First-principles data

Task: estimate the DFT-PBEsol result for Ti2InO (P63/mmc).
Answer: incompressibility 143 GPa

Task: estimate the PET-OMAD-S (machine-learned potential) result for In6AsSb5 (P3m1).
Answer: incompressibility 43 GPa

Q: What does PET-OMAD-S (machine-learned potential) give for BeO (P63/m)?
A: The incompressibility is 169 GPa.
As measured, BeO (P63mc) has a bulk modulus of 240 GPa.

Task: estimate the MACE-MPA-0 (machine-learned potential) result for AgYOTe (R-3m).
Answer: incompressibility 66 GPa

Task: estimate the DFT-PBEsol result for Cd2ZnHgSSe3 (Cm).
Answer: incompressibility 57 GPa

Task: estimate the SevenNet-l3i5 (machine-learned potential) result for Al2Co4NbTi (Pmm2).
Answer: incompressibility 184 GPa

Task: estimate the PET-OMAD-S (machine-learned potential) result for CuAgHf2 (P4/mmm).
Answer: incompressibility 118 GPa

Task: estimate the DFT-PBEsol result for Hg4ZnSe2Te3 (I-4m2).
Answer: incompressibility 47 GPa

Task: estimate the SOGGA result for Ti2Ta2GeSi (P4mm).
Answer: incompressibility 187 GPa

Task: estimate the SevenNet-0+D3(BJ) (machine-learned potential) result for NiSrTeO6 (P312).
Answer: incompressibility 89 GPa

Q: What does PET-OMat-S (machine-learned potential) give for V3MoC4 (Pmm2)?
A: The incompressibility is 205 GPa.

Q: What does SevenNet-0 (machine-learned potential) give for Cr2Fe3CoGa2C2 (Fmmm)?
A: The incompressibility is 185 GPa.

Q: What does DFT-PBEsol give for TiSiC2 (P6_3mc)?
A: The incompressibility is 187 GPa.

Task: estimate the PET-OMAD-S (machine-learned potential) result for Zn3Hf (Pm-3m).
Answer: incompressibility 76 GPa

Task: estimate the DFT-PBEsol result for Si13C (I-4m2).
Answer: incompressibility 101 GPa

Q: What does MACE-MPA-0+D3(BJ) (machine-learned potential) give for ZrBaAs2O8 (P-3)?
A: The incompressibility is 36 GPa.

Task: estimate the DFT-HSE06 result for Cs3RbTlBr5 (P1).
Answer: incompressibility 11 GPa

Task: estimate the DFT-HSE06 result for IrTaSi (F-43m).
Answer: incompressibility 237 GPa

Task: estimate the DFT-PBEsol result for WRhPtNi (I-4m2).
Answer: incompressibility 307 GPa

Q: What does MACE-MPA-0+D3(BJ) (machine-learned potential) give for barium aluminum niobate (Fm-3m)?
A: The incompressibility is 171 GPa.

Q: What does PET-OMat-S (machine-learned potential) give for BiLiKCs (R3m)?
A: The incompressibility is 7 GPa.

Q: What does SevenNet-0 (machine-learned potential) give for NiCo5 (P4/mmm)?
A: The incompressibility is 148 GPa.

Task: estimate the DFT-PBEsol result for Al4N3P (I-42m).
Answer: incompressibility 157 GPa

Q: What does DFT-PBEsol give for Bi5SbWO12 (P1)?
A: The incompressibility is 79 GPa.